Simulation summary

Cs2MnBr6 (Fm-3m), (111) surface, 12.2 Å film | PBEsol | net spin moment: 0.33 μB per atom
CuI2O6 (#11), V_Cu^× center, 36-atom cell | r2SCAN+D3(BJ) | total spin magnetic moment of the cell: 1 μ_B | largest on-site spin moment: 0.761 μ_B